Crystal & Symmetry & System & Functional & VBM depth below vacuum [eV] \\
\hline
HfPt4S4Se6 & C2/m & sheet, 2 layers & HSE06+D3(BJ) & 5.86 \\